r²SCAN+rVV10 predicts that Cu₃AlSe₄(001) surface (I4̄2m) has an E_surf of 0.66 J/m². RPA, on RPBE's structures predicts that the (10-10) surface of Hf6RuSb2 (P-62m) (sites: 1) has an E_ads(H) from the RPA of -1.15 eV. r²SCAN predicts that Cu₁₆Cd₈Si₈TeSe₂₄S₇(112̄) surface (Cm) (remark: may be polar) has an E_surf of 0.51 J/m². PBEsol, for its lowest face predicts that Zr₃Ga (Pm3̄m) has a γ_s of 1.83 J/m² and a Φ of 3.84 eV. r²SCAN gives Nd₃MgIn₂(101̄0) surface (P3̄m1) an E_surf of 1.02 J/m². RPBE gives the (111) surface of HfCoPt2 (P4/mmm) an energy of hydrogen adsorption with the revised Perdew–Burke–Ernzerhof (RPBE) functional of -0.47 eV, an energy of sulfur adsorption with the revised Perdew–Burke–Ernzerhof (RPBE) functional of -1.89 eV and a hydrogen adsorption energy minus sulfur adsorption energy calculated with the RPBE functional of 1.43 eV. r²SCAN predicts that Cd₂GeAs₄(100) surface (Pnma) has an E_surf of 0.51 J/m². r²SCAN+rVV10 predicts that NiPtF₆(011̄2) surface (R3̄) has an ionization potential of 8.46 eV.